{"compound": "diamond cubic Si", "space_group": "Fd-3m", "system": "Pt on Si's site next to interstitial Na, charge 0, spin 1/2, about C1 symmetry, nucleus: Pt with 4 Si at 2.32 to 2.38 Å and 1 Na at 2.67 Å, part of the defect and with the most spin", "method": "DD-PBE0 on HSE06 geometries", "remark": "the ground state is unsure", "Voronoi atomic spin population ρ [electrons]": 0.193}
{"compound": "a-SiOₓ (x = 1.5, Si44O66 model)", "system": "one N2 molecule, at one cell's bottleneck, in a ring of 10 Si and 9 O atoms, centred 2.48 Å from the nearest atom of the undisturbed glass, closest contact N to O 2.71 Å", "method": "PBE0-D3(BJ) on r2SCAN+rVV10 geometries", "remark": "not checked against measurements; the glass is a bond-switching model", "permeation energy barrier ΔE_perm (top of the easiest pathway through the glass, with the free gas as zero) [eV]": 0.18, "diffusion barrier (highest point on the lowest-barrier path through the glass, relative to the lowest-energy site) [eV]": 0.45}
{"compound": "hydroxyl-covered hexagonal La2O3(0001) bearing 10.0 OH groups per square nanometer", "system": "O atom (in C4H13N2OZr; bonded to H and Zr; accepting an H bond from O) of the adsorbed product of the step O-Zr(NMe2)3* + H2O → O-Zr(NMe2)2(OH)* + HNMe2 (earlier: Zr(NMe2)4 binds at O-H and loses NMe2 as HNMe2), surface coverage 0.83 nm⁻²", "method": "PBEsol ΔSCF on r2SCAN+rVV10 geometries", "remark": "not checked against measurements; one of several forms of this termination; the surface is metastable, as it has a lower form; the product may have lower forms; a little less sure, as it converged slowly", "O 1s BE shift from O with 2 bonded H neighbors in H2O vapor [eV]": -5.57}
{"compound": "near-interfacial V_N (O added) in Si3N4/Si(001)", "system": "in the amorphous Si3N4, 2.1 Å away from interface 1", "method": "HISS", "remark": "one site in one model; includes a wider rearrangement of the stack; the defect moves or rebonds away from this site; not checked against measurements", "binding energy of O relative to a free O atom (positive if bound), charge state -1 before and after binding [eV]": 9.87, "binding energy relative to an isolated O atom with the Fermi level at the Si conduction band minimum (positive = bound) [eV]": 9.58}
{"compound": "adsorbate-free (100) surface of Si0.5Ge0.5 with p(2×2)-ordered tilted dimers", "system": "N atom (bonded to 2 H and N, and to Si of the surface) of intact adsorbed N2H4, surface coverage 0.82 nm⁻²", "method": "HSE06 ΔSCF on r2SCAN+rVV10 geometries", "remark": "one random arrangement of the alloy", "BE(N 1s) relative to E_vac of the surface prior to adsorption (single-line experimental calibration) [eV]": 407.00}
{"compound": "magnesium at the coincidence-lattice interface between Mo(110) and bcc Ta(110)", "system": "solute on the most compressed Mo position, 1 solute per 0.63 nm² of interface area, 9:8 surface unit-cell matching, 19.5° relative rotation, Ta strains 1.1% and 1.1%", "method": "r2SCAN", "remark": "not checked against measurements; an idealized interface, with no sites tried inside the Ta; an atom of the conductor has entered the other material", "ΔE_seg (bulk Mo substitutional reference, negative = exothermic segregation) [eV]": 0.20}
{"compound": "wurtzite GaN with Ca on 16.7% of the cation sites and Zr on 16.7% of the cation sites", "system": "(0001) film at -2% biaxial strain, one quasi-random Ga32Ca8Zr8N48 cell, uniform polarization reversal through the layered hexagonal structure", "method": "r2SCAN+rVV10", "remark": "not checked against measurements", "ferroelectric switching energy barrier [meV per formula unit]": 407.3, "energy difference between the reversed and initial states at fixed dopant positions [meV per formula unit]": -3.0, "P_s along c (ΔP/2) [μC cm⁻²]": 123.3}
{"compound": "h-BN", "space_group": "P63/mmc", "system": "Al on B's site next to O on N's site, at the measured lattice, charge 0, spin 1/2, about Cs symmetry, nucleus: N with 3 B at 1.45 to 1.51 Å and 1 Al at 2.26 Å, 1.51 Å from the atom with the most spin", "method": "HSE06", "¹⁴N Fermi contact hyperfine constant [MHz]": 30.8, "dipolar hyperfine coupling T of ¹⁴N (A∥ = A_iso + 2T) [MHz]": 4.44, "¹⁴N nuclear quadrupole coupling constant [MHz]": 0.80, "quadrupolar asymmetry parameter η_Q": 0.59, "Voronoi atomic spin population ρ [electrons]": 0.089, "s-projected spin magnetization within the atom's PAW sphere [electrons]": 0.010}
{"compound": "interstitial hydrogen near the interface between amorphous HfO2 and the underlying amorphous SiO2", "system": "0.1 Å from interface 1 in a-HfO2, bonded to 1 O for q = +1 and to 1 Si for q = -1, E_F at the VBM of a-HfO2, relative to H2 molecules", "method": "HISS", "remark": "one site in one model; not checked against measurements", "defect formation energy in charge state +1 [eV]": -3.34}
{"compound": "H-terminated C(001)-2×1 diamond", "system": "neutral S atom on C's site, 1.01 nm² surface cell", "method": "r2SCAN+rVV10", "remark": "this method missed its lab check; a carrier lies partly on the slab's underside; its electronic state is in doubt", "E_seg, 9th → 1st (outermost) layer (negative if favorable) [eV]": -7.28, "segregation energy from the ninth to the third atomic layer (between the dimer rows), negative if favourable [eV]": -2.19, "layer-9-to-layer-4 segregation energy, inter-row position, negative values favour segregation [eV]": -1.20, "E_seg(9→4), site below a dimer row, negative = favourable [eV]": 0.10, "sixth-layer segregation energy, referenced to the ninth layer, negative if favourable [eV]": -0.04, "E_seg(L9→L1), that site's H going to ½ H2(g), negative if favourable [eV]": -7.51}
{"compound": "aqueous cleavage of the Si-H bond of Si(CH3)3-H (a cluster model of hydrogen-rich SiC or SiCO) by water", "system": "direct reaction in pure water with 3 more waters included explicitly, no intermediate adduct", "method": "DLPNO-CCSD(T)/CBS//B3LYP-D4 plus ωB97M-V/SMD solvation", "remark": "this method missed its lab check", "Gibbs free energy barrier at 25 °C (largest rise from the reactants or any preceding minimum) [kJ mol⁻¹]": 186.5, "log10 k (Eyring, per bond, k in s⁻¹, 25 °C, pure water)": -19.9}
{"compound": "amorphous In-Ga-Zn oxide (In:Ga:Zn = 3:2:1)", "system": "O atom (bonded to 1 In and 3 Zn; 2.93 Å from the defect) at an O vacancy (charge 0; the missing O was bonded to 1 In, 1 Ga and 1 Zn; nearest metals Zn at 2.1 Å, In at 2.3 Å, Ga at 2.5 Å, Ga at 2.6 Å and Zn at 3.2 Å)", "method": "HSE06 on r2SCAN geometries", "remark": "such values missed their lab check; a learned potential made the glass", "C_Q(¹⁷O) [MHz]": 2.73}
{"compound": "MoP (molybdenum phosphide)", "space_group": "P-6m2, no. 187", "system": "Be dissolved, rich limits from the elemental reference phases or the onset of spontaneous vacancy formation, neglecting secondary compound phases", "method": "PBEsol on r2SCAN geometries", "remark": "the same calculation in r2SCAN missed its lab check; this route is in doubt", "activation energy for Mo-vacancy-mediated diffusion at equilibrium under Mo-rich conditions, referenced to the most stable site [eV]": 8.82, "equilibrium activation energy for diffusion by the Mo vacancy mechanism, relative to its most stable site (P-rich limit) [eV]": 4.63}
{"compound": "splitting of surface-bound CH3C(CH2)NH2 into surface-bound CH2C(CH2)NH2 and one hydrogen adatom on the nickel/silicon-terminated (010) face of NiSi (b the shortest axis, c the longest)", "method": "r2SCAN+rVV10//rev-vdW-DF2", "remark": "not checked against measurements", "ΔE_rxn (species adsorbed separately) [eV]": 0.17}
{"compound": "3.6 Cl atoms nm⁻² on initially bare CoSi2(111) ending in a Si-Co-Si trilayer", "system": "1.10 nm² surface cell", "method": "r2SCAN+rVV10", "q_Cl from Bader charge analysis, averaged over added Cl with 1 Si in the first coordination shell [e]": -0.76, "d_Cl-Si (avg.), added Cl bound to 1 Si [Å]": 2.065}
{"compound": "interstitial N in the subsurface of Co/Si-terminated CoSi(100)", "system": "N coverage 10.3 atoms/nm² (8 per cell), most weakly bound atom at its most stable subsurface site within 2.15 Å of the surface, the rest staying adsorbed", "method": "rev-vdW-DF2", "remark": "metastable, as a structure with a displaced host atom lies lower", "largest N-induced displacement of a host atom (all N atoms in the cell combined) [Å]": 1.13, "total strain energy of the substrate in the simulation cell, arising from all its N atoms [eV]": 6.09}
{"compound": "HfZrO4", "space_group": "P21", "system": "interstitial Ag, an ordered alloy", "method": "r2SCAN", "remark": "the guest may have taken a host atom's site; this charge state isn't settled", "Bader charge of the Ag atom in charge state -3 [e]": -0.83}
{"compound": "amorphous Ga-Zn mixed oxide with a molar Ga-to-Zn ratio of 1:2", "system": "Zn atom (bonded to 4 O; to 5 O without the defect; 2.31 Å from the defect) at an O vacancy holding one H (charge -1; as H on metal; the missing O was bonded to 1 Ga and 3 Zn; nearest metals Zn at 1.8 Å, Zn at 1.9 Å, Ga at 2.3 Å, Zn at 2.4 Å and Zn at 3.3 Å)", "method": "r2SCAN", "remark": "such values missed their lab check; a learned potential made the glass; metals trap two of the electrons, and in HSE06 such forms are almost never as stable as charge +1; includes a lasting rearrangement of the glass", "zinc-67 quadrupolar coupling C_Q [MHz]": -24.6, "η_Q": 0.78}
{"compound": "ZrS2/CuBiP2S6 heterostructure (monolayer on polar monolayer)", "system": "√3×√3 on 1×1 coincidence cells with 30° rotation, polar layer strained, dipole flipped from away from ZrS2 to toward it", "method": "rev-vdW-DF2", "remark": "not checked against measurements", "total-energy change per area, ΔE_tot/A [meV Å⁻²]": -1.16, "variation of the out-of-plane electrostatic potential step Δφ (upper vacuum minus lower vacuum) [V]": 0.613, "change in valence band offset (ZrS2 VBM minus polar-layer VBM) [eV]": -0.313, "shift in mean atomic-site electrostatic potential of ZrS2 with respect to that of the polar layer [V]": 0.350}
{"compound": "MgO", "space_group": "Fm-3m", "system": "Na on Mg's site next to interstitial H, charge 0, Cs symmetry, local vibrational mode: the 3rd highest of 3, a bend or wag of H across its bond to O", "method": "PBEsol at r2SCAN's lattice", "ω_harm [cm⁻¹]": 929}
{"compound": "(0001)-oriented β-Si3N4 with 6.0 NH2 and 6.0 NH surface species per nm²", "system": "band of the antisymmetric N-H stretch of weakly hydrogen-bonded NH2 bonded to Hf and Si (one mode per cell) at the reacting site after the step N-Hf(NH2)(NEtMe)2* + NH3 → N-Hf(NH2)2(NEtMe)* + HNEtMe (earlier: Hf(NEtMe)4 binds at N-H and loses NEtMe as HNEtMe, then NH3 replaces the grafted group's NEtMe with NH2, releasing HNEtMe), cell area 1.5 nm²", "method": "r2SCAN+rVV10", "remark": "such values missed their lab check in r2SCAN+rVV10; the product may have lower forms; rough for a hydrogen-bonded group", "anharmonicity-corrected wavenumber (Morse model) [cm⁻¹]": 3378}
{"compound": "AlN(10-10) slab with each top Al terminated by a single OH and each top N by a single H", "system": "F atom (in F6W; bonded to W; one of 4 alike) of reacted WF6 (turned into F6OW (with O from the slab, on Al)), surface coverage 1.08 nm⁻²", "method": "PBEsol ΔSCF on r2SCAN+rVV10 geometries", "remark": "its lab check passed, but had no case like this; the surface is metastable, as it has a lower form; other products may be lower", "BE(F 1s) relative to E_vac of the surface prior to adsorption (single-line experimental calibration) [eV]": 690.34}
{"compound": "In2O3 in the amorphous phase", "system": "O atom (bonded to 3 In; 3.58 Å from the defect) at interstitial H (charge -1; as a hydroxyl; nearest metals In at 2.6 Å, In at 2.7 Å, In at 2.7 Å, In at 2.8 Å and In at 2.9 Å)", "method": "HSE06 on r2SCAN geometries", "remark": "such values missed their lab check; a learned potential made the glass; it may ionize in a larger cell; metals trap two of the electrons, and in HSE06 such forms are almost never as stable as charge +1; includes a lasting rearrangement of the glass", "C_Q(¹⁷O) [MHz]": 5.64}
{"compound": "pre-reaction complex of the gas-phase ligand exchange Hf(C2H5)Cl3 + Zn(C2H5)2 → Hf(C2H5)2Cl2 + Zn(C2H5)Cl", "system": "spin multiplicity 1", "method": "r2SCAN-D4//ωB97X-D3(BJ)", "remark": "not checked against measurements", "ΔH_298 with respect to the isolated reactants [kJ mol⁻¹]": -19.6}